First-principles data

compound  space group  theory  bulk elastic modulus [GPa]
orthorhombic BeSiN2  Pna21  DFT (r2SCAN)  236
orthorhombic MgAlON  Pca21, orthorhombic  DFT (r2SCAN)  161